First-principles data

an extra H atom in amorphous Ta50C25N25, mean over cells, at the highest saddle of the easiest endless path
functional: r2SCAN
remark: a learned potential made the glass
d<sub>NN</sub> of H: 1.77 Å
number of nearest neighbors of H: 4.3

surface reaction Ni(CO)<sub>3</sub>_ads → Ni(CO)<sub>2</sub>_ads + CO_ads on NiAl(100), Al termination
functional: optB88-vdW//rev-vdW-DF2
remark: this method puts whole depositions too far uphill
surface reaction energy ΔE, each adsorbate in its own cell: -1.47 eV

BN (space group F-43m), C on N's site next to Mg on B's site, charge +1, spin 1/2, about C1 symmetry, nucleus: Mg with 3 N at 1.86 to 1.93 Å and 1 C at 1.92 Å, part of the defect, 1.93 Å from the atom with the most spin
functional: DD-PBE0 on HSE06 geometries
remark: probably depends on the cell's size
²⁵Mg quadrupolar coupling constant C<sub>Q</sub>: 14.1 MHz
site spin magnetisation (Voronoi-cell integration): 0.018 electrons

Si(CH3)3(OH) adsorbed on W(110)
functional: rev-vdW-DF2
d<sub>min</sub>(O–W), adsorbate O to surface W: 2.21 Å
longest C–Si bond in the adsorbed species: 1.87 Å
Si–O bond length in the adsorbate: 1.73 Å